{"compound": "monoclinic zirconium(IV) oxide", "system": "complex formed by Ge at the Zr position and Mg at the Zr position (Ge(Zr)–Mg(Zr)), charge -1, spin 1/2, about C1 symmetry, nucleus: Zr with 7 O at 2.05 to 2.31 Å, 3.64 Å from the atom with the most spin", "method": "r2SCAN on HSE06 geometries", "remark": "this charge is never the stable one; the isotropic part is numerically unsure by about 3 MHz; the isotropic part lacks core polarization; in a test radical the isotropic part was over 25% off the all-electron value", "isotropic ⁹¹Zr hyperfine coupling a [MHz]": 3.55}